r²SCAN+rVV10 run on HBr-adsorbed rutile TiO2(110) (surface density 5.2 HBr nm⁻², no preadsorbed species), 1.15 nm² cell (remark: a rebuilt layer, which a real surface needn't reach; from a provisional projection; sensitive to the slab's thickness) finished: mean ICOHP of the intact back bonds to Ti after the modification (surface O bonded to 1 H of the added atoms) = -3.99 eV